* α-cristobalite SiO2(101) with 4.9 single silanols per nm², reaction O-[C3H9Si]* + MoO2Cl2 → O-MoOCl2(O[C3H9Si])* at a full inhibitor layer of (dimethylamino)trimethylsilane (bound by SiMe3(NMe2) + H* → SiC3H9* + C2H7N; 2.5 per nm²), 1.63 nm² cell, gas at 10 Pa: transition-state theory on optB88-vdW//r²SCAN+rVV10 (remark: not checked against measurements; with estimated vibrations) log10 of the rate constant of the reaction from the adsorbed state in s⁻¹ (400 °C) -3.0
* clean (111) surface of copper, reaction nPrCOOH → C4H7O2* + H* (by C-H scission; nPrCOOH = butanoic acid), 0.88 nm² cell, gas at 10 Pa: transition-state theory on rev-vdW-DF2//r²SCAN+rVV10 (remark: this method missed its lab check on sticking probabilities; with estimated vibrations) log10 of the rate constant of the reaction from the adsorbed state in s⁻¹ (250 °C) 1.0
* clean (0001) surface of ruthenium, reaction HfCl4 → HfCl3* + Cl* at a full inhibitor layer of acetylacetone (enol) (bound by Hacac → C5H7O2* + ½ H2; 2.5 per nm²), 1.57 nm² cell, gas at 10 Pa: transition-state theory on rev-vdW-DF2//r²SCAN+rVV10 (remark: not checked against measurements; the inhibitors move aside, over an unknown barrier; with estimated vibrations) log10 of the rate constant of the reaction from the adsorbed state in s⁻¹ (250 °C) 8.1
* amorphous Al2O3 with 7.2 OH per nm², reaction AlMe3 → AlMe2* + Me* (AlMe3 = trimethylaluminium) at a full inhibitor layer of aniline (bound by aniline + OH* → C6H6N* + H2O; 4.5 per nm²), 1.11 nm² cell, gas at 10 Pa: transition-state theory on rev-vdW-DF2//r²SCAN+rVV10 (remark: not checked against measurements; from a constrained structure, not a true saddle; one patch of a glass that a learned potential made; the slab has a lower form; with estimated vibrations) log10 of the rate constant of the reaction from the adsorbed state in s⁻¹ (250 °C) -7.1
* native copper oxide modeled as Cu2O(100) with 5.6 bridging OH nm⁻², reaction butanal → C4H7O* + H* (as an enolate), 1.43 nm² cell, gas at 10 Pa: transition-state theory on rev-vdW-DF2//r²SCAN+rVV10 (remark: this method missed its lab check on sticking probabilities; a lower path may exist; with estimated vibrations) log10 of the rate constant of the reaction from the adsorbed state in s⁻¹ (250 °C) -2.6
* amorphous HfO2 with 6.7 OH per nm², reaction O-H* + HfCp(NMe2)3 → O-Hf(C5H5)(NMe2)2* + HNMe2 (HfCp(NMe2)3 = (cyclopentadienyl)tris(dimethylamido)hafnium) at a full inhibitor layer of butylphosphonic acid (bound by BuPO3H2 + OH* → PC4H10O3* + H2O; 3.3 per nm²), 1.19 nm² cell, gas at 10 Pa: transition-state theory on rev-vdW-DF2//r²SCAN+rVV10 (remark: not checked against measurements; from a constrained structure, not a true saddle; one patch of a glass that a learned potential made; with estimated vibrations) log10 of the rate constant of the reaction from the adsorbed state in s⁻¹ (250 °C) -39.7
* β-Si3N4(0001) with 6.0 OH and 6.0 NH per nm², reaction N-H* + hexyne → N-(hexyne·H)* (hexyne = 3-hexyne), 1.50 nm² cell, gas at 10 Pa: transition-state theory on optB88-vdW//r²SCAN+rVV10 (remark: r2SCAN+rVV10 missed its lab check on sticking probabilities; a higher saddle may lie on the way; an unconfirmed saddle; the slab has a lower form; with estimated vibrations) log10 of the rate constant of the reaction from the adsorbed state in s⁻¹ (250 °C) -22.9
* clean (110) surface of molybdenum, reaction [C6H5O]* + MoO2Cl2 → Cl* + [C6H5O]MoO2Cl* at a full inhibitor layer of phenol (bound by phenol → C6H5O* + ½ H2; 2.6 per nm²), 1.54 nm² cell, gas at 10 Pa: transition-state theory on optB88-vdW//r²SCAN+rVV10 (remark: not checked against measurements; from a constrained structure, not a true saddle; the top may be a constrained point on the way into the layer; with estimated vibrations) log10 of the rate constant of the reaction from the adsorbed state in s⁻¹ (400 °C) 5.4
* bare W(110), reaction Hf(OtBu)4 → Hf(OtBu)3* + OtBu* (Hf(OtBu)4 = tetrakis(tert-butoxo)hafnium) at a full inhibitor layer of bis(dimethylamino)dimethylsilane (bound by SiMe2(NMe2)2 → SiC4H12N* + C2H6N*; 1.3 per nm²), 1.48 nm² cell, gas at 10 Pa: transition-state theory on optB88-vdW//r²SCAN+rVV10 (remark: not checked against measurements; from a constrained structure, not a true saddle; the inhibitors move aside, over an unknown barrier; with estimated vibrations) log10 of the rate constant of the reaction from the adsorbed state in s⁻¹ (250 °C) -21.1
* Si(100) (2×1) reconstructed surface with every dimer atom capped by one H, reaction Si-H* + MoOF4 → Si-(MoOF4·H)*, 1.18 nm² cell, gas at 10 Pa: transition-state theory on optB88-vdW//r²SCAN+rVV10 (remark: r2SCAN+rVV10 missed its lab check on sticking probabilities; an electron probably moves on adsorption; with estimated vibrations) log10 of the rate constant of the reaction from the adsorbed state in s⁻¹ (250 °C) 2.8
* hydroxylated monoclinic ZrO2 (-111) surface with a bridging OH density of 4.5 nm⁻², reaction O-H* + Hf(NMe2)4 → O-Hf(NMe2)3* + HNMe2 (Hf(NMe2)4 = tetrakis(dimethylamido)hafnium) at a full inhibitor layer of butanethiol (bound by BuSH + OH* → C4H9S* + H2O; 3.0 per nm²), 1.33 nm² cell, gas at 10 Pa: transition-state theory on optB88-vdW//r²SCAN+rVV10 (remark: not checked against measurements; with estimated vibrations) log10 of the rate constant of the reaction from the adsorbed state in s⁻¹ (250 °C) -7.2
* amorphous TiO2 with 4.1×10¹⁴ OH/cm², reaction O-H* + Ru(tmm)(CO)3 → O-Ru(CO)3(tmm·H)* (Ru(tmm)(CO)3 = tricarbonyl(trimethylenemethane)ruthenium) at a full inhibitor layer of butylphosphonic acid (bound by BuPO3H2 + OH* → PC4H10O3* + H2O; 3.4 per nm²), 1.46 nm² cell, gas at 10 Pa: transition-state theory on rev-vdW-DF2//r²SCAN+rVV10 (remark: not checked against measurements; from a constrained structure, not a true saddle; one patch of a glass that a learned potential made; with estimated vibrations) log10 of the rate constant of the reaction from the adsorbed state in s⁻¹ (250 °C) -44.8